According to GGA-PBEsol, Si2SnGe (No. 9) (+2% uniaxial strain along [001], other dimensions held) (remark: without LO-TO splitting) has a top zone-centre optical mode of 461 cm^-1.